Computed values

Task: estimate the r²SCAN+rVV10 result for the band of the skeletal bend at C bonded to O and Ru (mixed with the symmetric Ru-C stretch of C bonded to O and Ru; skeletal bend at Ru bonded to six C and O; the 2nd highest in wavenumber of 3 such; one mode per cell) at the reacting site after the step Ru(chd)(CO)3 → Ru(chd)(CO)2* + CO (chd = 1,3-cyclohexadiene) on OH-terminated α-cristobalite SiO2(101) with 4.9 single Si-OH groups per nm² (1.6 nm² cell) (remark: the product may have lower forms).
Answer: participation of the named motion in the band 39 %